Simulation summary

According to PBEsol, Sr2HfTiO6 in I4/m, no. 87 has an E_form of -3.4 eV/atom.

At the SevenNet-0 (machine-learned potential) level, NbSiC2 in Cm, no. 8 shows an E_form of -0.1 eV/atom.

According to MACE-MPA-0+D3(BJ) (machine-learned potential), H2Sb2HfO6 in P-3m1, no. 164 has an E_form of -1.5 eV/atom.

According to PBEsol, GeSi3C3Sn in Pm, no. 6 has an E_form of 0.4 eV/atom.

At the MACE-MPA-0 (machine-learned potential) level, Cd2ZnTe3 in P3m1, no. 156 (ordering with P3m1 symmetry, 33% of pairs unlike) shows an E_form of -0.5 eV/atom.

At the SevenNet-0 (machine-learned potential) level, Rb2SnF6 in Fm-3m, no. 225 shows an E_form of -2.7 eV/atom.

According to LDA, fluorite TiO2 has an E_form of -3.2 eV/atom. As measured, TiO2 (rutile, P42/mnm) has a formation enthalpy of -218 kcal/mol (298 K).

According to PBEsol, an isolated sheet of VPt2Te6 (remark: doubtful: it includes the strain energy of another functional's geometry) has an E_form of -0.2 eV/atom.

According to LDA, Pb2ZrTiO6 in P4mm has an E_form of -2.7 eV/atom.

At the PBEsol level, K2TaAsO6 in Fm-3m, no. 225 (remark: doubtful: it includes the strain energy of another functional's geometry) shows an E_form of -2.1 eV/atom.

At the r2SCAN level, KLiNb2S6 in R32, no. 155 (remark: doubtful: it includes the strain energy of another functional's geometry) shows an E_form of -1.0 eV/atom.

At the PET-OMat-S (machine-learned potential) level, MoC2 in P6_222, no. 180 shows an E_form of 1.2 eV/atom.

At the PET-OMat-S (machine-learned potential) level, Mg4S2SeTe in P3m1, no. 156 shows an E_form of -1.2 eV/atom.

At the PBE level, InAuSb2 in P3m1, no. 156 shows an E_form of 0.2 eV/atom.

According to LAK, NaLaHfTiO6 in F-43m (remark: doubtful: it includes the strain energy of another functional's geometry) has an E_form of -3.5 eV/atom.

At the PBEsol level, SrCaMn2Bi4 in P4mm, no. 99 (remark: not the ground state; doubtful: it includes the strain energy of another functional's geometry) shows an E_form of -0.2 eV/atom.

At the PBE level, bridgmanite (MgSiO3) shows an E_form of -2.6 eV/atom. As measured, MgSiO3 (Pnma) has a formation enthalpy of -1445.1 kJ/mol (perovskite, 298.15 K).

At the AM05 level, HfTa2Nb2C5 in P-1 (P-1 order) (remark: doubtful: it includes the strain energy of another functional's geometry) shows an E_form of -0.8 eV/atom.

According to SevenNet-l3i5 (machine-learned potential), Nb2CoNiSi2 in R-3m, no. 166 has an E_form of -0.2 eV/atom.

According to LDA, 14H-SiC in P3m1 (remark: doubtful: it includes the strain energy of another functional's geometry) has an E_form of -0.3 eV/atom. As measured, SiC (phase not stated) has a formation enthalpy of -65.29 kJ/mol (298.15 K).

At the PBE level, Ti2SiGe3 in Cm shows an E_form of -0.1 eV/atom.

According to PBEsol, PtAuNi2Si4 in Pm, no. 6 has an E_form of -0.4 eV/atom.

At the LDA level, MnFeNi6 in Cmmm, no. 65 (remark: doubtful: it includes the strain energy of another functional's geometry) shows an E_form of 0.0 eV/atom.

At the PBE+U level, CoZnVO4 in P4_122, no. 91 shows an E_form of -2.0 eV/atom.

At the r²SCAN+rVV10 level, Pt2Pd2GeSi in Cm, no. 8 shows an E_form of -0.6 eV/atom.

According to PBE+U, CdFeNiO4 in Cmcm has an E_form of -1.2 eV/atom.

According to PBEsol, NaBiTi2O6 in P4mm (remark: doubtful: it relaxed to a cell whose proportions differ from the given one's by over 8%) has an E_form of -2.5 eV/atom.

According to LDA, Tl2InScF6 in Fm-3m, no. 225 (remark: doubtful: it includes the strain energy of another functional's geometry) has an E_form of -2.7 eV/atom.

At the PBEsol level, AuBiS2 in Amm2, no. 38 shows an E_form of -0.1 eV/atom.

At the PBE level, Ge5SSe2Te2 in Cm, no. 8 (remark: doubtful: it includes the strain energy of another functional's geometry) shows an E_form of -0.1 eV/atom.

At the LDA level, GeO2 in P4_12_12, no. 92 shows an E_form of -1.9 eV/atom. When GeO2 (phase not stated) is measured, the formation enthalpy is -551 kJ/mol (298 K).

At the PBEsol level, SrPbZr2O6 in P4/mmm, no. 123 shows an E_form of -2.9 eV/atom.